r2SCAN meta-GGA run on reduced-density amorphous InGaZnO4 (ρ = 4.75 g cm⁻³), In atom (neighbours O at 2.09, 2.10, 2.14, 2.21 and 2.22 Å; nearest metal Ga at 2.99 Å; 3.76 Å from the defect) at an O vacancy holding one H (charge 0; as H on metal; the missing O was bonded to 1 In, 1 Ga and 1 Zn; nearest metals In at 1.7 Å, Zn at 2.2 Å, Zn at 3.2 Å, In at 3.4 Å and Ga at 3.4 Å) (remark: a learned potential made the glass; this form is never the stable one in HSE06) finished: net s spin on the atom (in its PAW sphere) = 0.004 electrons, net p spin on the atom (in its PAW sphere) = 0.002 electrons, net d spin on the atom (in its PAW sphere) = 0.000 electrons
LAK on r2SCAN geometries run on non-crystalline Ga2O3, O atom (neighbours Ga at 1.83 Å (which has 3 O), Ga at 1.88 Å (5 O), Ga at 1.98 Å (5 O); 2.91 Å from the defect) at an O vacancy (charge +1; the missing O was bonded to 3 Ga; nearest metals Ga at 1.9 Å, Ga at 2.2 Å, Ga at 2.6 Å, Ga at 2.7 Å and Ga at 2.9 Å) (remark: a learned potential made the glass; this form is never the stable one in HSE06) finished: net s spin on the atom (in its PAW sphere) = 0.004 electrons, net p spin on the atom (in its PAW sphere) = 0.064 electrons
HSE06 on r2SCAN geometries run on amorphous ternary oxide containing indium and gallium in a mole ratio of 1 to 5, In atom (neighbours O at 2.05, 2.10, 2.12, 2.18 and 2.27 Å; nearest metal Ga at 3.00 Å; 4.24 Å from the defect) at an O vacancy (charge +1; the missing O was bonded to 3 Ga; nearest metals Ga at 1.8 Å, Ga at 2.2 Å, Ga at 2.4 Å, Ga at 3.4 Å and Ga at 3.5 Å) (remark: a learned potential made the glass; this form is never the stable one in HSE06) finished: net s spin on the atom (in its PAW sphere) = -0.001 electrons, net p spin on the atom (in its PAW sphere) = 0.000 electrons, net d spin on the atom (in its PAW sphere) = 0.000 electrons
HSE06 on r2SCAN geometries run on amorphous ternary oxide containing indium and zinc in a mole ratio of 1 to 1, Zn atom (neighbours O at 1.93, 1.96 and 1.97 Å; nearest metal In at 3.07 Å; 1.89 Å from the defect) at an O vacancy (charge +1; the missing O was bonded to 2 In and 3 Zn; nearest metals Zn at 1.9 Å, In at 2.2 Å, Zn at 2.4 Å, Zn at 2.6 Å and In at 2.6 Å) (remark: a learned potential made the glass; it may ionize in a larger cell; this form is never the stable one in HSE06) finished: net s spin on the atom (in its PAW sphere) = 0.031 electrons, net p spin on the atom (in its PAW sphere) = 0.040 electrons, net d spin on the atom (in its PAW sphere) = 0.011 electrons
r2SCAN meta-GGA run on amorphous 1:3:6 indium-gallium-zinc oxide, O atom (neighbours Ga at 1.90 Å (which has 3 O), Zn at 1.93 Å (4 O), Zn at 1.99 Å (4 O), Zn at 2.28 Å (5 O); 2.73 Å from the defect) at an O vacancy (charge +1; the missing O was bonded to 2 Ga and 1 Zn; nearest metals Ga at 1.8 Å, Zn at 2.2 Å, Ga at 2.3 Å, Zn at 3.1 Å and Ga at 3.1 Å) (remark: a learned potential made the glass; it may ionize in a larger cell; this form is never the stable one in HSE06) finished: net s spin on the atom (in its PAW sphere) = 0.008 electrons, net p spin on the atom (in its PAW sphere) = 0.054 electrons
r2SCAN meta-GGA run on amorphous In-Zn oxide (In:Zn = 1:2), O atom (neighbours In at 2.08 Å (which has 5 O), In at 2.17 Å (4 O), In at 2.19 Å (5 O); 2.56 Å from the defect) at an O vacancy (charge +1; the missing O was bonded to 2 In and 2 Zn; nearest metals In at 1.7 Å, Zn at 2.2 Å, Zn at 2.5 Å, In at 2.6 Å and Zn at 2.9 Å) (remark: a learned potential made the glass; it may ionize in a larger cell; this form is never the stable one in HSE06) finished: net s spin on the atom (in its PAW sphere) = 0.006 electrons, net p spin on the atom (in its PAW sphere) = 0.061 electrons
r2SCAN meta-GGA run on amorphous In-Ga-Zn oxide (In:Ga:Zn = 1:2:1), O atom (neighbours In at 2.15 Å (which has 5 O), In at 2.17 Å (5 O), In at 2.18 Å (5 O), In at 2.19 Å (6 O); 2.79 Å from the defect) at an O vacancy (charge +1; the missing O was bonded to 2 In, 1 Ga and 1 Zn; nearest metals Zn at 2.1 Å, In at 2.2 Å, In at 2.3 Å, Ga at 2.5 Å and In at 3.3 Å) (remark: a learned potential made the glass; this form is never the stable one in HSE06) finished: net s spin on the atom (in its PAW sphere) = 0.007 electrons, net p spin on the atom (in its PAW sphere) = 0.037 electrons
LAK on r2SCAN geometries run on amorphous ternary oxide containing indium and gallium in a mole ratio of 1 to 2, O atom (neighbours Ga at 1.82 Å (which has 4 O), Ga at 1.88 Å (4 O), In at 2.15 Å (4 O); 2.87 Å from the defect) at an O vacancy (charge +1; the missing O was bonded to 1 In and 3 Ga; nearest metals In at 2.0 Å, Ga at 2.1 Å, Ga at 2.2 Å, Ga at 2.4 Å and Ga at 3.1 Å) (remark: a learned potential made the glass; this form is never the stable one in HSE06) finished: net s spin on the atom (in its PAW sphere) = 0.012 electrons, net p spin on the atom (in its PAW sphere) = 0.062 electrons